First-principles data

Q: What does r²SCAN+U+rVV10 give for Fe2PoBr8 in C2/m, no. 12?
A: The E_f is -0.6 eV/atom.

Task: estimate the r2SCAN result for Pd6CuSb2 in C2/m, no. 12.
Answer: E_f -0.4 eV/atom

Task: estimate the r2SCAN result for Sr2LaZn9 in R-3m, no. 166.
Answer: E_f -0.2 eV/atom

Task: estimate the r2SCAN result for BaRu2B2 in I4/mmm.
Answer: E_f -0.4 eV/atom

Q: What does r²SCAN+U give for MgNi2O4 in Pmmn, no. 59?
A: The E_f is -1.5 eV/atom.

Q: What does r²SCAN+U give for Sr2Ti2O5 in C2/m, no. 12?
A: The E_f is -3.2 eV/atom.

Task: estimate the r2SCAN result for Pd4AgAl in P4/mmm, no. 123.
Answer: E_f -0.4 eV/atom

Q: What does r²SCAN+rVV10 give for C12H6Li2O4 in P21/c, no. 14?
A: The E_f is -0.6 eV/atom.

Q: What does r2SCAN give for Y5Mg3 in P4/mmm, no. 123?
A: The E_f is -0.1 eV/atom.

Q: What does r²SCAN+rVV10 give for C16H14F3N5O in P21, no. 4?
A: The E_f is -0.2 eV/atom.

Task: estimate the r2SCAN result for Ti3V3N in Fd-3m, no. 227.
Answer: E_f -0.5 eV/atom

Q: What does r2SCAN give for Ta2NbRu3 in Pmma, no. 51?
A: The E_f is -0.3 eV/atom.